Mn$_4$Co$_2$GaSi (P$\bar{4}$m2) was studied in PBEsol+DMFT, where its maximum long-time d-shell magnetic moment in the paramagnetic phase equals 2.717 μB and its largest equal-time local magnetic moment of any d shell equals 3.067 μB.
Within PBEsol+DMFT, Mn3N (P-6m2) is found to have a maximum long-time d-shell magnetic moment in the paramagnetic phase of 0.329 μB, a largest equal-time local magnetic moment of any d shell of 2.116 μB and a quasiparticle mass renormalisation of 1.466.
Ti$_2$Mn$_2$Co$_2$AlGe (P$\bar{4}$m2) was studied in PBEsol+DMFT, where its maximum long-time d-shell magnetic moment in the paramagnetic phase equals 0.625 μB, its largest equal-time local magnetic moment of any d shell equals 1.882 μB and its quasiparticle mass renormalisation equals 1.489.
Hf$_3$NbO$_8$ (Cmmm) (uniaxial [001] strain of +1%) was studied in PBEsol+DMFT, where its maximum long-time d-shell magnetic moment in the paramagnetic phase equals 0.935 μB and its largest equal-time local magnetic moment of any d shell equals 1.479 μB.
Ni$_3$In$_2$Bi (P6/mmm) was studied in PBEsol+DMFT, where its maximum long-time d-shell magnetic moment in the paramagnetic phase equals 0.070 μB, its largest equal-time local magnetic moment of any d shell equals 0.966 μB and its quasiparticle mass renormalisation equals 1.286.
MnFeS$_2$ (P$\bar{4}$m2) ((001) biaxial strain, ε = -1%) was studied in PBEsol+DMFT (remark: not the ground state), where its maximum long-time d-shell magnetic moment in the paramagnetic phase equals 1.813 μB, its largest equal-time local magnetic moment of any d shell equals 2.629 μB and its quasiparticle mass renormalisation equals 3.242.
Y$_2$Ni$_2$Al (Immm) was studied in PBEsol+DMFT, where its maximum long-time d-shell magnetic moment in the paramagnetic phase equals 0.057 μB, its largest equal-time local magnetic moment of any d shell equals 1.004 μB and its quasiparticle mass renormalisation equals 1.148.
Within PBEsol+DMFT, Pd2Ge3 (P63/mmc) is found to have a maximum long-time d-shell magnetic moment in the paramagnetic phase of 0.026 μB, a largest equal-time local magnetic moment of any d shell of 0.781 μB and a quasiparticle mass renormalisation of 1.011.
CaFeSb$_2$O$_6$ (R3) (at the lattice parameters of CaFeBi$_2$O$_6$) was studied in PBEsol+DMFT, where its maximum long-time d-shell magnetic moment in the paramagnetic phase equals 3.877 μB and its largest equal-time local magnetic moment of any d shell equals 3.896 μB.
MgPtPd$_2$ (P4/mmm) was studied in PBEsol+DMFT, where its maximum long-time d-shell magnetic moment in the paramagnetic phase equals 0.043 μB, its largest equal-time local magnetic moment of any d shell equals 0.614 μB and its quasiparticle mass renormalisation equals 1.037.
Within PBEsol+DMFT, trigonal Pt2V2Se5Te3 (P3m1, trigonal) is found to have a maximum long-time d-shell magnetic moment in the paramagnetic phase of 1.748 μB, a largest equal-time local magnetic moment of any d shell of 2.302 μB and a quasiparticle mass renormalisation of 2.647.
Within PBEsol+DMFT, V$_3$Cr$_3$Sb$_2$ (R32) (at a pressure of 5 GPa) is found to have a maximum long-time d-shell magnetic moment in the paramagnetic phase of 0.313 μB, a largest equal-time local magnetic moment of any d shell of 2.029 μB and a quasiparticle mass renormalisation of 1.340.
Within PBEsol+DMFT, Hf$_2$Ti$_4$NiSb (Pm) is found to have a maximum long-time d-shell magnetic moment in the paramagnetic phase of 0.200 μB, a largest equal-time local magnetic moment of any d shell of 1.671 μB and a quasiparticle mass renormalisation of 1.184.
Within PBEsol+DMFT, Cu$_2$TiS$_3$ (Cc) is found to have a maximum long-time d-shell magnetic moment in the paramagnetic phase of 0.014 μB and a largest equal-time local magnetic moment of any d shell of 1.491 μB.
Within PBEsol+DMFT, tetramanganese nitride (Pm$\bar{3}$m) ((110) biaxial strain, ε = -1.5%) is found to have a maximum long-time d-shell magnetic moment in the paramagnetic phase of 2.805 μB and a largest equal-time local magnetic moment of any d shell of 3.236 μB.
Within PBEsol+DMFT, FeCoIn (I4mm) is found to have a maximum long-time d-shell magnetic moment in the paramagnetic phase of 2.181 μB and a largest equal-time local magnetic moment of any d shell of 2.506 μB.